Computed values

Q: What does PBE0-D3(BJ) give for the gas-phase reaction Al(N(CH3)2)2(dmap) → Al(CH3N(CH2)CH2CH(CH3)O)(N(CH3)2) + HN(CH3)2 (dmap: 1-dimethylamino-2-propoxide) (remark: not checked against measurements)?
A: The reaction enthalpy at 298 K is 187.9 kJ/mol and the entropy change on reaction at a temperature of 298 K and a pressure of 1 bar is 178 J/(mol K).

Q: What does rev-vdW-DF2 give for substitutional Pt at a top-layer Al site of the Al-terminated Al3Ti(110) surface (remark: this method missed its lab check on pure metals)?
A: The E_sub (Pt replacing Al, solid Pt and Al as references) is -0.76 eV and the E_seg (vs. equivalent site 5.4 Å deep, negative when this site is preferred) is 0.06 eV.

Task: estimate the DFT-r2SCAN result for an O atom (bonded to 4 In; 3.08 Å from the defect) at an O vacancy (charge 0; the missing O was bonded to 1 In and 2 Ga; nearest metals Ga at 1.6 Å, In at 1.7 Å, Ga at 2.4 Å, Zn at 2.6 Å and In at 3.4 Å) in amorphous In-Ga-Zn oxide (In:Ga:Zn = 3:1:1) (remark: not checked against measurements; a learned potential made the glass; with the core hole its sign may differ).
Answer: initial-state O 1s core-level binding energy shift relative to the O average in the defect-free film -0.21 eV and initial-state chemical shift of the O 1s XPS binding energy from the same atom's defect-free value 0.05 eV

Q: What does ωB97X-D3(BJ) give for gaseous Cu(NH3)⁻ (singlet, anion of: amminecopper) (remark: the ion is at best metastable)?
A: The Hirshfeld charge q(Cu) is -0.88 e and the Hirshfeld partial charge of the ammonia ligand is -0.11 e.

Task: estimate the DFT-r2SCAN result for the Σ61 (954)[-111] symmetric tilt grain boundary in bcc Ta (remark: not checked against measurements; may depend on the cell's size).
Answer: ideal work of separation referenced to relaxed pristine surfaces 4.99 J m⁻²

Task: estimate the ωB97M-V/SMD//B3LYP-D4 result for HF-induced splitting of Si(NH2)3-N(CH3)SiH3 (SiCN model cluster) at its Si–N bond under aqueous conditions (extra explicit waters: 3, etchant: 1 M, mechanism: associative, path: alternative to the lowest found) (remark: this method missed its lab check; ωB97M-V's Si-N barriers are far below those from measured etch rates).
Answer: Δ‡G at 25 °C (greatest increase from the reactants or any preceding local minimum) 52.0 kJ/mol

Q: What does PBEsol + Boltzmann transport with a constant relaxation time give for Li2AgAl (space group F-43m) (r2SCAN structure) (remark: the same calculation in r2SCAN missed its lab check on Hall coefficients for a constant mean free path)?
A: The ordinary R_H at 295 K (low-field limit, negative if electron-like) is 0.767 ×10⁻¹⁰ m³/C.

Q: What does r2SCAN+rVV10 give for the reaction HfCl4 → HfCl3* + Cl* (dissociative adsorption) on bare Cu2O(111) (1.24 nm² cell) (remark: the reference surface relaxed to a lower form)?
A: The transition-state interatomic distance of the Hf–O bond made in the reaction is 2.02 Å, the transition-state interatomic distance of the Cl–Cu bond made in the reaction is 2.11 Å, the R(Hf-Cl) in the transition-state geometry, bond broken is 3.41 Å and the lower bound on the magnitude of the imaginary frequency at the transition state is 54 cm-1.

Task: estimate the scalar-relativistic r2SCAN result for the Cr–Ir pair (neutral atoms, isolated) (lowest electronic state obtained, classical binary collision, repulsive part of the potential only, energy in the centre-of-mass frame) (remark: not checked against measurements).
Answer: diffusion cross section at 100 eV 3.99 Å², diffusion cross section at 300 eV 2.65 Å², diffusion cross section at 1000 eV 1.55 Å² and diffusion cross section at 3000 eV 0.852 Å²

Task: estimate the DFT-r2SCAN result for a Zn atom (bonded to 4 O; 3.97 Å from the defect) at an O vacancy (charge 0; the missing O was bonded to 3 Ga; nearest metals Ga at 1.7 Å, Ga at 1.9 Å, Ga at 2.4 Å, Ga at 2.8 Å and Zn at 3.3 Å) in amorphous InGaZnO4 generated with a cooling rate of 3 K/ps (remark: not checked against measurements; a learned potential made the glass; with the core hole its sign may differ).
Answer: initial-state Zn 1s core-level binding energy shift relative to the Zn average in the defect-free film 0.51 eV and initial-state chemical shift of the Zn 1s XPS binding energy from the same atom's defect-free value 0.17 eV

Task: estimate the rev-vdW-DF2 result for substitutional defect (CH)_S in an unsupported 2H-MoS2 monolayer (remark: a carrier spreads over the cell; not checked against measurements).
Answer: formation energy when neutral (from graphite, H2 gas and α-S) 2.71 eV

Q: What does DFT-HSE06 give for interstitial H next to interstitial H in h-BN (space group P63/mmc) (at the measured lattice, charge -1, spin 1/2, about C2h symmetry, nucleus: H with 1 H at 0.97 Å and 1 B at 1.41 Å, part of the defect and with the most spin, mean of 2 alike) (remark: this charge is never the stable one)?
A: The ¹H A-tensor principal component of least magnitude is 276 MHz, the middle principal ¹H HFC value by magnitude is 281 MHz and the ¹H principal hyperfine coupling constant (largest in magnitude) is 339 MHz.

Q: What does r2SCAN-D4//ωB97X-D3(BJ) give for H⁻ formation via the gas-phase ion-pair process AuH + e → H⁻ + Au⁺ + e (remark: not checked against measurements)?
A: The thermochemical threshold E_th(0 K) is 12.14 eV.

Task: estimate the DFT-r2SCAN result for an In atom (bonded to 5 O; 3.80 Å from the defect) at interstitial H (charge -1; as a hydroxyl; nearest metals Zn at 2.4 Å, Zn at 2.4 Å, Ga at 2.5 Å, Zn at 2.6 Å and Ga at 2.8 Å) in a-InGaZnO (In:Ga:Zn = 4:2:3) (remark: not checked against measurements; a learned potential made the glass; it may ionize in a larger cell; metals trap two of the electrons, and in HSE06 such forms are almost never as stable as charge +1; without the cell's charged background, about 0.2 eV higher per unit of positive charge; with the core hole its sign may differ).
Answer: initial-state In 1s core-level binding energy shift relative to the In average in the defect-free film 0.07 eV and initial-state chemical shift of the In 1s XPS binding energy from the same atom's defect-free value -0.10 eV

Task: estimate the B2GP-PLYP-D3(BJ)//ωB97X-D3(BJ) result for the gas-phase dissociative ionization e⁻ + GeMe3(CH2Ph) → GeMe3⁺ + CH2Ph + 2 e⁻ (remark: not checked against measurements; spin-contaminated).
Answer: thermochemical threshold E_th(0 K) 9.40 eV

Task: estimate the r2SCAN + spin-orbit coupling + Boltzmann transport with a constant relaxation time result for Al4Pt4Ba3 (space group No. 63) (crystal structure from r2SCAN, cell edges b, a, c in order of increasing length) (remark: the same calculation in r2SCAN missed its lab check on Hall coefficients for a constant mean free path).
Answer: low-field ordinary Hall constant at 295 K for a field applied along the a direction (positive if hole-like) -13.8 ×10⁻¹⁰ m³/C, weak-field ordinary Hall coefficient at 295 K with the magnetic field along the b axis -11.3 ×10⁻¹⁰ m³/C, initial slope dρ_H/dB of the ordinary Hall resistivity at 295 K for B ∥ c (negative if electron-like) 5.06 ×10⁻¹⁰ m³/C and ordinary R_H at 295 K (low-field limit, directional average, negative if electron-like) -6.70 ×10⁻¹⁰ m³/C

Task: estimate the ωB97X-D3(BJ) result for the transition state of the gas-phase protolysis Ir(CH2CHCH2)(CO)3 + HI → IrI(CO)3 + CH3CHCH2 (singlet path).
Answer: absolute value of the imaginary frequency 191 cm-1 and net Hirshfeld charge on the first reactant moiety -0.05 e

Task: estimate the harmonic transition-state theory on RPBE//rev-vdW-DF2 result for SiH3Br(ads) → SiH3(ads) + Br(ads) on Si-terminated tetragonal WSi2(112).
Answer: log10(k_rev/s⁻¹) at 300 °C, per site at unit coverages -2.9 and log10 of the reaction probability per incident gas molecule at 300 °C -7.9

Task: estimate the r2SCAN + T-matrix and Boltzmann transport result for Ge incorporated on the Al sublattice in wurtzite AlN (space group No. 186) (charge state +1, free-carrier scattering neglected, defect concentration 1 × 10²⁰ cm⁻³, directionally averaged) (remark: this method missed its lab check on dopants that give free carriers; the defect's scattering is probably a little low).
Answer: phonon thermal conductivity at 300 K with defect-induced force-constant changes but no mass difference 326 W/mK

Task: estimate the LDA on r2SCAN+rVV10 geometries result for a free-standing (011) slab of polar orthorhombic (Pca21) HfO2 with 8 cation layers (c as polar axis, positive polar surface functionalized with OH⁻ and negative one with H⁺, areal density 1 per 37 Å² each) (remark: not checked against measurements; sensitive to the arrangement of H).
Answer: vacuum-level shift on going from the negatively to the positively polarised face 1.11 eV

Task: estimate the r2SCAN+rVV10//rev-vdW-DF2 result for dissociation of adsorbed AlCl3 into AlCl2* and Cl* on Al-terminated Al3Ta(110) (remark: the same calculation in rev-vdW-DF2 missed its lab check).
Answer: E_a from the adsorbed reactant 0.63 eV and transition-state energy relative to the gas-phase reactant -1.81 eV

Task: estimate the LAK with a full core hole on r2SCAN geometries result for an O atom (neighbours Ga at 1.87 Å (which has 4 O), Zn at 1.99 Å (3 O), Zn at 2.14 Å (4 O), In at 2.17 Å (6 O)) in a-InGaZnO (In:Ga:Zn = 1:1:2) (quenched, defect-free, sample ID 2, 1 eV broadening applied, energy calibrant: measured ZnO peak) (remark: such values missed their lab check; a learned potential made the glass).
Answer: photon energy at which the O K-edge absorption cross section first reaches 0.25 Mb 532.45 eV, normalized first moment of the O K-edge XAS spectrum over 528–548 eV 538.26 eV, X-ray absorption peak energy E_p (O K edge, 1st of 2 peaks) 534.0 eV and O K-edge NEXAFS peak energy (2nd peak out of 2) 536.9 eV

Task: estimate the HSE06 ΔSCF on r2SCAN geometries result for interstitial C in alpha-quartz SiO2 (space group P3221) (charge +2, atom: O with 1 C at 1.28 Å and 1 Si at 1.73 Å, 1.3 Å from the defect) (remark: such values missed their lab check; metastable, as the same atoms form a lower defect).
Answer: E_B(O 1s) − E_B(O 1s, perfect crystal) 3.84 eV

Task: estimate the harmonic transition-state theory on rev-vdW-DF2 result for dissociation of adsorbed SiH3Cl into SiH3* and Cl* on Si-terminated Mo5Si3(110) (remark: this method missed its lab check on barriers; a lower path, on which other bonds change too, may exist; it probably has a faster way to split).
Answer: log10 of the forward rate constant in s⁻¹ at 200 °C 1.8, log10 of the forward rate constant in s⁻¹ at 300 °C 3.7, log10 of the forward rate constant in s⁻¹ at 400 °C 5.0, log10(k_rev/s⁻¹) at 300 °C, per site at unit coverages -3.5 and log10 of the reaction probability per incident gas molecule at 300 °C -1.5

Q: What does r2SCAN+rVV10 give for the reaction 2 As (top layer) → As2(g) + a dimer vacancy (desorption of a group V dimer) at the two atoms of one dimer (bare As and bare As) on adsorbate-free c(4×4)β InAs(001) (middle dimer of the dimer group, 1.48 nm² slab cell) (remark: not checked against measurements; for the first to leave a perfect terrace)?
A: The ΔE to the non-interacting products (reaction energy) is 3.68 eV.

Task: estimate the DFT-r2SCAN result for an In atom (neighbours O at 2.08, 2.14, 2.19, 2.21, 2.31 and 2.41 Å; nearest metal Zn at 2.99 Å; 4.99 Å from the defect) at an O vacancy (charge +1; the missing O was bonded to 2 In, 1 Ga and 1 Zn; nearest metals In at 1.9 Å, Zn at 2.2 Å, Ga at 2.3 Å, In at 2.8 Å and Zn at 3.7 Å) in a-InGaZnO (In:Ga:Zn = 2:1:3) (remark: a learned potential made the glass; this form is never the stable one in HSE06).
Answer: s-projected atomic spin population (PAW sphere) 0.005 electrons, p spin population ρ_p inside the atom's PAW sphere 0.003 electrons and d contribution to the atomic spin moment inside the PAW sphere 0.001 electrons

Task: estimate the DFT-r2SCAN result for Al incorporated on the Si sublattice paired with the F interstitial in 4H-SiC (4H polytype, charge 0, Cs symmetry, local vibrational mode: the highest of 4, mainly a stretch of C-F) (remark: may lie within the host's longitudinal optical band).
Answer: mode kinetic energy fraction on the defect F 0.34, fraction of the mode's kinetic energy on a C atom 1.45 Å from the defect's F atom 0.24, fraction of the mode's kinetic energy on a C atom 1.96 Å from the defect's Al atom 0.17, fraction of the mode's kinetic energy on a Si atom 2.64 Å from the defect's Al atom 0.03 and inclination to the c axis of the motion of the fluorine atom in the defect 7 deg

Q: What does transition-state theory on r2SCAN+rVV10 give for (cyclopentadienyl)tris(dimethylamido)hafnium adsorbed on a full inhibitor layer of butanethiol (bound by BuSH → C4H9* + S* + ½ H2; 2.7 per nm²), less one molecule per cell, on clean tungsten (110) surface (simulation cell cross-section 1.48 nm²) (remark: not checked against measurements; with estimated vibrations)?
A: The Arrhenius activation energy of molecular desorption at 250 °C is 1.39 eV, the lg(A/s⁻¹) for desorption of the undissociated molecule, T = 250 °C is 24.0, the log10 of the rate constant for non-dissociative desorption in s⁻¹ at 150 °C is 7.5, the log10 of the rate constant for non-dissociative desorption in s⁻¹ at 250 °C is 10.6 and the log10 of the rate constant for non-dissociative desorption in s⁻¹ at 350 °C is 12.8.

Task: estimate the HSE06 on r2SCAN geometries result for 4H-SiC (P63mc) doped with indium to 3.0×10²¹ cm⁻³ (6.25% of the carbon sites) (r2SCAN cell dimensions of the dopant-free crystal, periodic neutral dopants, h site 4-fold coordinated by Si, local point group 3m, spin-orbit effects excluded) (remark: not checked against measurements; another form is close in energy, and other methods may prefer it).
Answer: calculated mean energy of the second-lowest majority-spin impurity band in the gap (above the valence band edge) 1.84 eV, calculated bottom of the second-lowest majority-spin impurity band in the gap (above the valence band edge) 1.39 eV, calculated top of the second-lowest majority-spin impurity band in the gap (above the valence band edge) 2.14 eV, filling of the second-lowest majority-spin impurity band in the gap 100 %, share on In of the second-lowest majority-spin impurity band in the gap 33 % and projected weight on the indium dopant's neighbours of the second-lowest majority-spin impurity band in the band gap 25 %

Q: What does transition-state theory with Eckart tunneling on ωB97M-V//ωB97X-D3(BJ) give for the gas-phase reaction WF6 + C6H5OH → W(OC6H5)F5 + HF (second reactant: a molecular model of a phenolic hydroxyl; surface modeled: an oxidised carbon mask, or a resist) (remark: not checked against measurements)?
A: The high-pressure-limit log₁₀(reaction efficiency per collision) at 100 °C is -15.4, the high-pressure-limit log₁₀(reaction efficiency per collision) at 200 °C is -13.4, the high-pressure-limit log₁₀(reaction efficiency per collision) at 300 °C is -12.0 and the high-pressure-limit log₁₀(reaction efficiency per collision) at 400 °C is -11.1.

Task: estimate the r2SCAN+rVV10 with PBEsol's Born charges and ε∞ result for rutile TiO2 with 2 Ti replaced by Al and 1 oxygen vacancy in a supercell of 8 formula units (lowest-energy configuration found, (001) film under +2% biaxial strain, space group Cm, ideal rutile axes with a ≤ b, single domain at 0 K and constant strain) (remark: this method missed its lab check; r2SCAN+rVV10 missed a lab check of how strain shifts anatase's soft mode; undoped rutile TiO2 comes out much too soft).
Answer: out-of-plane polarization change ΔP_⊥ under a field of 1 MV/cm applied in the softer sense 6.60 μC/cm² and volumetric energy storage density (ESD) at 1 MV/cm across the film thickness in the softer bias polarity 3.28 J/cm³

Task: estimate the a collision-limit estimate on CCSD(T)//PBE0-D3(BJ) result for the gas-phase reaction Cr(CO)5(NCMe) → Cr(CO)4(NCMe) + CO (NCMe: acetonitrile) (remark: not checked against measurements; the program warned about an electronic state).
Answer: upper limit of log10 k∞ (k∞ in s⁻¹) at 200 °C 2.1, upper limit of log10 k∞ (k∞ in s⁻¹) at 300 °C 5.0 and upper limit of log10 k∞ (k∞ in s⁻¹) at 400 °C 7.1